First-principles data

DFT-PBEsol run on tetragonal SnWS₄ (#115) finished: formation energy from the elements = -0.53 eV/atom
MACE-MPA-0 (machine-learned potential) run on triclinic Ir₄Pt₆Ni₂CuAu₃ (#1) finished: atomic volume = 15.1 Å³ per atom